{"formula": "NbRhNi", "sg": "Amm2", "case": "(100) surface, 13.5 Å film", "xc": "r2SCAN meta-GGA", "electron work function [eV]": 4.49}
{"formula": "hexagonal InZnCa", "sg": "P6̄2m", "case": "(101̄0) surface, slab thickness = 12.6 Å", "xc": "r2SCAN meta-GGA", "electron work function [eV]": 3.06}
{"formula": "double perovskite CuIrSr₂O₆", "case": "(100) surface, slab thickness = 8.0 Å", "xc": "DFT (PBEsol)", "remark": "not the ground state; doubtful", "electron work function [eV]": 4.91}
{"formula": "monoclinic Zn₂IrY₈", "sg": "C2/m", "case": "(110) surface, slab thickness = 4.8 Å", "xc": "HSE06 hybrid DFT", "electron work function [eV]": 2.88}
{"formula": "monoclinic Al₆Ti", "sg": "C2/m", "case": "(100) surface, slab thickness = 4.7 Å", "xc": "HSE06 hybrid DFT", "electron work function [eV]": 3.95}
{"formula": "Hf₄Se", "case": "(100)-cut slab, ≈8 Å thick, Hf → Zr substitution at the outermost Hf sites", "xc": "r2SCAN meta-GGA", "electron work function [eV]": 3.09}
{"formula": "trigonal Zr₃HfSb₂P₂", "sg": "P3m1", "case": "(112̄0) surface, slab thickness = 7.6 Å", "xc": "r2SCAN meta-GGA", "electron work function [eV]": 4.05}
{"formula": "CsF₂", "case": "(001)-cut slab, ≈11 Å thick, F → Cl substitution at the outermost F sites", "xc": "r2SCAN meta-GGA", "electron work function [eV]": 6.49}
{"formula": "InPt₂Sc", "case": "(110)-cut slab, ≈9 Å thick, In → Ga substitution at the outermost In sites", "xc": "r2SCAN meta-GGA", "electron work function [eV]": 4.13}
{"formula": "NbSn3S8", "case": "neutral Sn vacancy (site 2 of 2) in a sheet, 36-atom cell", "xc": "HSE06 hybrid DFT", "electron work function [eV]": 6.86}
{"formula": "CuO2Br", "sg": "R-3m", "case": "(11-20) surface, 7.9 Å film", "xc": "HISS", "remark": "doubtful", "electron work function [eV]": 6.13}
{"formula": "tetragonal Zn₂Rh₃Mo", "sg": "P4/mmm", "case": "(101) surface, slab thickness = 10.9 Å", "xc": "r2SCAN meta-GGA", "electron work function [eV]": 4.25}
{"formula": "CdPd", "case": "(110)-cut slab, thickness ≈ 11 Å", "xc": "r2SCAN meta-GGA", "electron work function [eV]": 4.19}
{"formula": "Cu2Al", "case": "(10-10) film, about 11 Å thick ({211} on the underlying cubic axes), with In for the outermost Al", "xc": "DFT (PBEsol)", "electron work function [eV]": 4.38}
{"formula": "tetragonal BiInPt₂Ti₂", "sg": "I4̄2d", "case": "(110) surface, slab thickness = 6.6 Å", "xc": "HISS", "electron work function [eV]": 4.26}
{"formula": "tetragonal Al₅Cu₄Rh", "sg": "P4/m", "case": "(110) surface, slab thickness = 13.9 Å", "xc": "HISS", "electron work function [eV]": 4.21}